| crystal | symmetry | theory | remark | result |
|---|---|---|---|---|
| Rb2AgTaSe4 | Fddd | r2SCAN+rVV10 | - | atomic volume 31.7 Å³ per atom |
| ZrCuAg2 | Pmm2 | r2SCAN | - | g(EF) 0.46 per eV per atom |
| stronalsite (Na2SrAl4Si4O16) | - | r2SCAN | - | incompressibility K 68.1 GPa |
| ScPt | Cmcm | r2SCAN | - | number of electrons in occupied 3d states per Sc atom 1.8; centre of gravity of the occupied Sc 3d states with respect to the Fermi energy -2.75 eV; number of electrons in occupied 5d states per Pt atom 9.0; centre of gravity of the occupied Pt 5d states with respect to the Fermi energy -3.70 eV |
| VMn2Rh | P4/mmm | r2SCAN | - | g(EF) 0.39 per eV per atom |
| La2PdAl10 | I4/mmm | r2SCAN | - | resistivity–mean free path product along the worst axis 66.1 ×10⁻¹⁶ Ω m² |
| Zr2NiPdAu2In2 | P-4m2 | r2SCAN | metallic, and in good metals electrons carry most of the heat | bulk-to-shear modulus ratio 5.31; longitudinal sound velocity vL 4.04 km s⁻¹; transverse sound velocity 1.57 km s⁻¹; mean acoustic wave velocity 1.78 km s⁻¹; Debye temperature 202 K; theoretical minimum κL 0.58 W/(m K) |
| Ba5V3O12Cl | P63/m | r2SCAN | - | single-crystal elastic constant C11 92.6 GPa; single-crystal elastic constant C12 35.5 GPa; single-crystal elastic constant C13 44.7 GPa; single-crystal elastic constant C33 123 GPa; single-crystal elastic constant C44 29.0 GPa |
| LaMg6Cu2 | P4/mmm | r2SCAN | - | single-crystal elastic constant C11 55.7 GPa; single-crystal elastic constant C12 46.4 GPa; single-crystal elastic constant C13 44.4 GPa; single-crystal elastic constant C33 58.5 GPa; single-crystal elastic constant C44 37.4 GPa; single-crystal elastic constant C66 37.0 GPa |
| CsBaNbO4 | P2_1/m | r2SCAN+rVV10 | - | number of electrons in occupied 2p states per O atom 5.0; barycentre of the filled part of the O 2p band referenced to the valence band edge Ev -1.07 eV |
| HoPtAs | P63/mmc | r2SCAN | - | average QTAIM atomic volume of Ho 15.4 Å³; average QTAIM atomic volume of Pt 23.3 Å³; average QTAIM atomic volume of As 20.7 Å³ |
| TaPd2 | Immm | r2SCAN | - | average QTAIM atomic volume of Ta 13.6 Å³; average QTAIM atomic volume of Pd 16.5 Å³ |
| NaLi2GaSb2 | Pmc2_1 | r2SCAN | - | E_f -0.52 eV/atom |
| BaCa2V2O8 | R-3 | r2SCAN | - | single-crystal elastic constant C15 -4.3 GPa |
| InSb3 | Cmcm | r2SCAN+rVV10 | - | density of states at the Fermi energy including spin-orbit interaction 0.39 per eV per atom |
| Pd2PtSe6 | C2/m | r2SCAN+rVV10 | - | absorptive part of the interband relative permittivity at 3 eV 14; absorptive part of the interband relative permittivity at 5 eV 5.1 |